Calculated properties

Calculations on the (100) surface plane of Ag3PSe4 [Pmn21] (7.8 Å thick film) with PBEsol yield an E_vac − E_VBM of 5.42 eV.
Calculations on the (100) surface plane of Ni2CaO5 [Pmmn] (5.4 Å thick film) with HSE06 (remark: doubtful: it includes the strain energy of another functional's geometry) yield a surface energy of 0.85 J/m2.
Calculations on NiCo6Ti5 [Immm] with PET-OMat-S (machine-learned potential) (remark: without LO-TO splitting) yield a top zone-centre optical mode of 313 cm⁻¹.
With HISS, we obtain for a (100) film of CaIrP (about 8 Å thick (on the ordered crystal's own axes)) a near-Fermi-level density of states (DOS, window half-width ≈ 0.2 eV) of 0.368 states/eV per atom.
With r2SCAN, we obtain for the (11-20) surface of CaBe2P2 [P-3m1] (9.3 Å film) an electron affinity of 2.71 eV.
With PET-OMat-S (machine-learned potential), we obtain for Al2Ga2PAs3 [Pmm2] an enthalpy of formation of -0.43 eV atom⁻¹.
Calculations on Ca2Rb3CsH8 [Amm2] with revM06 yield a computed VBM–CBM gap of 5.75 eV.
With PBEsol, we obtain for Te substituting for Se (2-fold site) in a sheet of WSnS2Se2 (25% Te) a near-Fermi-level density of states (DOS, window half-width ≈ 0.4 eV) of 0.389 states/eV per atom.